First-principles data

r²SCAN+rVV10 run on Ti2IrTe6 (C2/m) finished: Ti–Te nearest-neighbor distance = 2.65 Å, Ir–Te nearest-neighbor distance = 2.69 Å
r²SCAN+rVV10 run on C5H3BrOS (P2_1/c, monoclinic) finished: C–H nearest-neighbor distance = 1.08 Å, C–O nearest-neighbor distance = 1.22 Å, shortest C–C distance = 1.38 Å, C–S nearest-neighbor distance = 1.70 Å, C–Br nearest-neighbor distance = 1.88 Å
DFT-r2SCAN run on scandium indium nitride (Sc2InN) (R-3m, rhombohedral) finished: Sc–N nearest-neighbor distance = 2.24 Å, Sc–In nearest-neighbor distance = 3.13 Å
DFT-r2SCAN run on radium protactinium fluoride (Ra2PaF11) (Ibam, orthorhombic) finished: shortest F–F distance = 1.68 Å, Pa–F nearest-neighbor distance = 2.19 Å, Ra–F nearest-neighbor distance = 2.64 Å
DFT-r2SCAN run on Ni-Cu-Au compound NiCuAu4 (C2/m, monoclinic) finished: Ni–Au nearest-neighbor distance = 2.63 Å, Cu–Au nearest-neighbor distance = 2.64 Å
r²SCAN+rVV10 run on C8H7N3 (P2_1/c, monoclinic) finished: H–N nearest-neighbor distance = 1.04 Å, C–H nearest-neighbor distance = 1.08 Å, C–N nearest-neighbor distance = 1.34 Å, shortest N–N distance = 1.34 Å, shortest C–C distance = 1.38 Å
DFT-r2SCAN run on yttrium vanadium tin germanide (YV6Sn2Ge4) (P6/mmm, hexagonal) finished: shortest V–V distance = 2.62 Å, V–Ge nearest-neighbor distance = 2.63 Å, V–Sn nearest-neighbor distance = 2.79 Å, Y–Ge nearest-neighbor distance = 2.79 Å
r²SCAN+rVV10 run on Rb-Pb-Bi compound RbPbBi (Imm2, orthorhombic) finished: Pb–Bi nearest-neighbor distance = 3.18 Å, Rb–Bi nearest-neighbor distance = 3.94 Å
DFT-r2SCAN run on Co-Ni-Cu compound Co2Ni6Cu3 (R-3m, rhombohedral) finished: Co–Ni nearest-neighbor distance = 2.46 Å, shortest Cu–Cu distance = 2.47 Å, shortest Ni–Ni distance = 2.47 Å
DFT-r2SCAN run on Y2Co2In (C2/c) finished: shortest Co–Co distance = 2.19 Å, Co–In nearest-neighbor distance = 2.71 Å, Y–Co nearest-neighbor distance = 2.94 Å
DFT-r2SCAN run on Pd2LaB2C (I4/mmm, tetragonal) finished: B–C nearest-neighbor distance = 1.48 Å, Pd–B nearest-neighbor distance = 2.26 Å, La–C nearest-neighbor distance = 2.80 Å
DFT-r2SCAN run on Ca-Ag-Ga compound Ca3AgGa3 (C2/m, monoclinic) finished: shortest Ga–Ga distance = 2.55 Å, Ag–Ga nearest-neighbor distance = 2.64 Å, Ca–Ag nearest-neighbor distance = 3.18 Å, Ca–Ga nearest-neighbor distance = 3.19 Å
r²SCAN+rVV10 run on AlTeS3 (P2_1/c, monoclinic) finished: Al–S nearest-neighbor distance = 2.20 Å, Te–S nearest-neighbor distance = 2.38 Å
DFT-r2SCAN run on VNi15Cu4 (P4/mmm) finished: shortest Ni–Ni distance = 2.46 Å, V–Ni nearest-neighbor distance = 2.46 Å, Ni–Cu nearest-neighbor distance = 2.47 Å
DFT-r2SCAN run on Co2PrB2C (I4/mmm, tetragonal) finished: B–C nearest-neighbor distance = 1.51 Å, Co–B nearest-neighbor distance = 2.12 Å, Pr–C nearest-neighbor distance = 2.59 Å
r²SCAN+U+rVV10 run on FePtCl6·6H2O (P-1, triclinic) finished: O–H nearest-neighbor distance = 0.97 Å, Fe–O nearest-neighbor distance = 2.10 Å, H–Cl nearest-neighbor distance = 2.25 Å, Pt–Cl nearest-neighbor distance = 2.33 Å
DFT-r2SCAN run on scandium oxide (Pna2_1, orthorhombic) finished: Sc–O nearest-neighbor distance = 1.96 Å
DFT-r2SCAN run on Y8Ge3SeS4 (R-3m, rhombohedral) finished: Y–S nearest-neighbor distance = 2.82 Å, Y–Ge nearest-neighbor distance = 2.83 Å, Y–Se nearest-neighbor distance = 2.90 Å
DFT-r2SCAN run on Ba-In-Sn compound Ba3In2Sn4 (C2/m, monoclinic) finished: In–Sn nearest-neighbor distance = 2.91 Å, shortest Sn–Sn distance = 2.98 Å, Ba–Sn nearest-neighbor distance = 3.44 Å
r²SCAN+rVV10 run on indium plutonium bromide (InPuBr4) (C2/c, monoclinic) finished: Pu–Br nearest-neighbor distance = 2.81 Å, In–Br nearest-neighbor distance = 3.19 Å
DFT-r2SCAN run on Ba-La-Zn compound BaLaZn2 (P4/mmm, tetragonal) finished: La–Zn nearest-neighbor distance = 3.20 Å, Ba–Zn nearest-neighbor distance = 3.59 Å
r²SCAN+rVV10 run on rubidium sodium zirconium telluride (RbNaZrTe3) (C2/c, monoclinic) finished: Zr–Te nearest-neighbor distance = 2.71 Å, Na–Te nearest-neighbor distance = 3.00 Å, Rb–Te nearest-neighbor distance = 3.80 Å
DFT-r2SCAN run on strontium yttrium tantalate (Fm-3m, cubic) finished: Ta–O nearest-neighbor distance = 1.98 Å, Y–O nearest-neighbor distance = 2.20 Å, Sr–O nearest-neighbor distance = 2.95 Å
DFT-r2SCAN run on strontium scandium germanide (SrScGe) (P4/nmm, tetragonal) finished: Sc–Ge nearest-neighbor distance = 2.87 Å, Sr–Ge nearest-neighbor distance = 3.38 Å